First-principles data

## Ta3AsSe [I4mm, no. 107]
r2SCAN+rVV10 results
V/N: 18.3 Å³/atom

## TiV2MoO10 [P21, no. 4]
r2SCANh results
V/N: 15.2 Å³/atom

## Ti5As4 [P63/mcm, no. 193]
r2SCAN results
V/N: 15.6 Å³/atom

## Er3Cu3AlSi2 [Cmc21]
r2SCAN results
V/N: 18.2 Å³/atom